Calculated properties

crystal & symmetry & system & method & remark & result \\
\hline
otherwise clean GaN(10-10) & - & reaction NH3(g) + CH3* → NH2* + CH4(g) (exchange with a surface group; the molecule's H atom bonds to the surface group's C atom, and the rest of the molecule stays on the surface) at a surface Al atom next to N, a neighbouring N bears H, 1.32 nm² cell & transition-state theory on r2SCAN+rVV10 & not checked against measurements & log10 of the rate in s⁻¹ per unoccupied site for gas-phase reactant at 1 Torr crossing the barrier at 700 °C 3.7; log10 of the rate in s⁻¹ per unoccupied site for gas-phase reactant at 1 Torr crossing the barrier at 900 °C 3.4; log10 of the rate in s⁻¹ per unoccupied site for gas-phase reactant at 1 Torr crossing the barrier at 1100 °C 3.2; log10 of the rate coefficient in s⁻¹ for crossing the barrier out of the adsorbed state at 700 °C 6.8; log10 of the rate coefficient in s⁻¹ for crossing the barrier out of the adsorbed state at 900 °C 7.8; log10 of the rate coefficient in s⁻¹ for crossing the barrier out of the adsorbed state at 1100 °C 8.6 \\
SiC (carborundum) & P6₃mc & 4H polytype, in shear on (10-10) along [-12-10], other stresses relaxed & r²SCAN & - & strain perpendicular to the slip plane at a shear strain of 21% 2.8 %; strain perpendicular to the slip plane at a shear strain of 24.5% 3.6 %; strain perpendicular to the slip plane at a shear strain of 28% 4.2 %; strain perpendicular to the slip plane at a shear strain of 31.5% 4.8 %; strain perpendicular to the slip plane at a shear strain of 35% 5.1 % \\
ZrSiO₄ (zirconium(IV) silicate) & I4₁/amd & Na in an interstitial position (Naᵢ) & HSE06 & a lower state may be missing; the carriers may be the host's own; the host's gap may be too narrow; this method missed its lab check & (+/0) charge transition level above the VBM 5.73 eV; (+/0) charge transition level below the CBM 0.72 eV \\
the gas-phase dissociation TaOI2 → TaOI + I & - & - & r2SCAN-D4//ωB97X-D3(BJ) & not checked against measurements; includes a large, rough spin-orbit shift; a ground state's spin is unsure & BDE(0 K) 3.82 eV \\
gas-phase dissociation TiCpMe → TiCp + CH3 & - & - & ωB97M-V//ωB97X-D3(BJ) & not checked against measurements; a ground state's spin is unsure & BDE(0 K) 3.05 eV \\
the aqueous half-reaction [MoOF(OH)2(H2O)2] + H⁺ + e⁻ ⇌ [MoF(OH)3(H2O)2] & - & - & LC-ωPBE-D3(BJ)/SMD//B3LYP-D4 with no outer waters & the same calculation in ωB97M-V/SMD missed its lab check; the method's mean absolute error on like measurements is 0.44 V & standard reduction potential vs. SHE -0.20 V \\
oxygen vacancy in low-density amorphous InGaZnO₄ (4.75 g/cm³) & - & - & HSE06 (relaxed in HSE06) & a learned potential made the glass; not checked against measurements; the RPA puts such levels lower in energy & σ of ε(+2/0) over sites 0.44 eV; σ of ε(+2/0) over sites, after any downhill hop at each charge 0.31 eV; inter-site standard deviation of the ε(+2/0) transition level, same-site charge states 0.39 eV \\
OH-terminated amorphous SiO₂ (4.1 OH nm⁻²) & - & band of the O-H stretch of hydrogen-bonded OH bonded to Si (the highest in wavenumber of 3 such; one mode per cell) at the reacting site after the step O-H* + Hf(NEtMe)4 → O-Hf(NEtMe)3* + HNEtMe, 1.5 nm² cell & rev-vdW-DF2 & one small patch, and a learned potential made the glass; the product may have lower forms & ⟨d⟩ of the stretching bonds 0.995 angstrom \\